DFT results

* alpha-aluminum(III) oxide [No. 167], O_i, charge -1, spin 1/2, about C2 symmetry, nucleus: Al with 6 O at 1.86 to 2.03 Å, 2.48 Å from the atom with the most spin, mean of 2 alike: r2SCAN on HSE06 geometries (remark: this charge is never the stable one; the isotropic part lacks core polarization) isotropic ²⁷Al hyperfine coupling a -6.60 MHz, axial ²⁷Al hyperfine coupling b (A∥ = a + 2b) 0.75 MHz